[DFT-PBEsol] Au2ZnGeS2Se2 (No. 5): B_0 = 23 GPa
[DFT-PBEsol] Cd2SrO3 (P-3m1): B_0 = 124 GPa
[MACE-MPA-0 (machine-learned potential)] Al2Co3 (No. 166): B_0 = 130 GPa
[DFT-PBEsol] defect chalcopyrite CdGa2S4 (I-4): B_0 = 41 GPa
[PET-OMAD-S (machine-learned potential)] Ta5Mo2 (R-3m): B_0 = 196 GPa
[SevenNet-0 (machine-learned potential)] AlIn5P6 (No. 146): B_0 = 58 GPa
[HSEsol] CaCu2SiO4 (I-42m): B_0 = 109 GPa
[PET-OMat-S (machine-learned potential)] ZrLaGe (No. 129): B_0 = 55 GPa
[DFT-PBEsol] AgSrI3Br3 (No. 1): B_0 = 10 GPa
[DFT-PBEsol] TiMo3B4 (Pmm2): B_0 = 303 GPa
[PET-OMat-S (machine-learned potential)] SnBaTe2 (No. 166): B_0 = 33 GPa
[PET-MAD-S 1.6 (machine-learned potential)] SrLaZn2Sb2 (P-3m1): B_0 = 47 GPa
[DFT-PBEsol] ZrCu4S4 (No. 121): B_0 = 88 GPa
[DFT-PBEsol] La5Si2O12 (C2/m): B_0 = 147 GPa
[EAM (force field)] WAu5 (R32): B_0 = 165 GPa
[DFT-PBEsol] Pb2MgSSe2 (No. 36): B_0 = 43 GPa
[DFT-PBEsol] Al4GeSb2Te (No. 121): B_0 = 54 GPa
[DFT-PBEsol] ScY2Li3S3Te3 (No. 157): B_0 = 42 GPa
[SevenNet-0 (machine-learned potential)] Sr3BaCl4I4 (No. 107) (remark: doubtful: the cell is unstable against strain in DFT): B_0 = 27 GPa
[SevenNet-0 (machine-learned potential)] Zn2MgGe3As6 (No. 5): B_0 = 56 GPa
[DFT-HSE06] Ti4AsSiN2 (P-6m2): B_0 = 198 GPa
[DFT-PBEsol] Al3GaAsSb3 (No. 156): B_0 = 55 GPa
[DFT-PBEsol] Sn2Ge5Pb (No. 160): B_0 = 50 GPa
[DFT-PBEsol] FeGeN2 (No. 194): B_0 = 206 GPa